gaseous GaMe3(CO), name: carbonyltrimethylgallium
functional: ωB97M-V//ωB97X-D3(BJ)
proportion of C 2p character in the vertically ionised molecular orbital: 75 %
proportion of Ga 4p character in the vertically ionised molecular orbital: 10 %
proportion of H 1s character in the vertically ionised molecular orbital: 7 %
proportion of C 2s character in the vertically ionised molecular orbital: 4 %
RMS radius of the orbital vacated by vertical ionization: 1.9 Å

gaseous SiH3(hfac), name: (hexafluoroacetylacetonato)silane
functional: ωB97M-V//ωB97X-D3(BJ)
proportion of C 2p character in the vertically ionised molecular orbital: 56 %
proportion of O 2p character in the vertically ionised molecular orbital: 35 %
RMS radius of the orbital vacated by vertical ionization: 1.7 Å

gaseous ZnEt2(AsH3), name: (arsine)diethylzinc
functional: ωB97M-V//ωB97X-D3(BJ)
proportion of C 2p character in the vertically ionised molecular orbital: 79 %
proportion of H 1s character in the vertically ionised molecular orbital: 10 %
proportion of C 2s character in the vertically ionised molecular orbital: 6 %
portion of the vertically ionised orbital falling outside the shells occupied in the free atoms: 5 %
RMS radius of the orbital vacated by vertical ionization: 2.3 Å

gaseous SnH3(vinyl), name: trihydrido(vinyl)tin
functional: ωB97M-V//ωB97X-D3(BJ)
proportion of C 2p character in the vertically ionised molecular orbital: 85 %
proportion of H 1s character in the vertically ionised molecular orbital: 10 %
RMS radius of the orbital vacated by vertical ionization: 1.7 Å

gaseous AlMe(OH)2, name: dihydroxo(methyl)aluminium
functional: ωB97M-V//ωB97X-D3(BJ)
proportion of C 2p character in the vertically ionised molecular orbital: 54 %
proportion of O 2p character in the vertically ionised molecular orbital: 31 %
proportion of H 1s character in the vertically ionised molecular orbital: 4 %
RMS radius of the orbital vacated by vertical ionization: 1.8 Å

gaseous Ni(MeCp)2, name: bis(methylcyclopentadienyl)nickel
functional: ωB97M-V//ωB97X-D3(BJ)
proportion of C 2p character in the vertically ionised molecular orbital: 72 %
proportion of Ni 3d character in the vertically ionised molecular orbital: 26 %
RMS radius of the orbital vacated by vertical ionization: 2.2 Å

gaseous AlMe2(tBu), name: (tert-butyl)dimethylaluminium
functional: ωB97M-V//ωB97X-D3(BJ)
proportion of C 2p character in the vertically ionised molecular orbital: 66 %
proportion of H 1s character in the vertically ionised molecular orbital: 17 %
proportion of Al 3p character in the vertically ionised molecular orbital: 10 %
RMS radius of the orbital vacated by vertical ionization: 2.0 Å

gaseous InH2(tBu), name: (tert-butyl)dihydridoindium
functional: ωB97M-V//ωB97X-D3(BJ)
proportion of C 2p character in the vertically ionised molecular orbital: 50 %
proportion of H 1s character in the vertically ionised molecular orbital: 27 %
proportion of In 5p character in the vertically ionised molecular orbital: 16 %
RMS radius of the orbital vacated by vertical ionization: 2.0 Å

gaseous SiCpCl3, name: trichloro(cyclopentadienyl)silane
functional: ωB97M-V//ωB97X-D3(BJ)
proportion of C 2p character in the vertically ionised molecular orbital: 97 %
RMS radius of the orbital vacated by vertical ionization: 1.7 Å

gaseous C2F3Br, name: bromotrifluoroethylene
functional: ωB97M-V//ωB97X-D3(BJ)
proportion of C 2p character in the vertically ionised molecular orbital: 44 %
proportion of Br 4p character in the vertically ionised molecular orbital: 28 %
proportion of F 2p character in the vertically ionised molecular orbital: 21 %
portion of the vertically ionised orbital falling outside the shells occupied in the free atoms: 6 %
RMS radius of the orbital vacated by vertical ionization: 1.7 Å

gaseous BCpCl2, name: dichloro(cyclopentadienyl)borane
functional: ωB97M-V//ωB97X-D3(BJ)
proportion of C 2p character in the vertically ionised molecular orbital: 96 %
RMS radius of the orbital vacated by vertical ionization: 1.7 Å

gaseous allyl, name: allyl radical
functional: ωB97M-V//ωB97X-D3(BJ)
proportion of C 2p character in the vertically ionised molecular orbital: 100 %
RMS radius of the orbital vacated by vertical ionization: 1.7 Å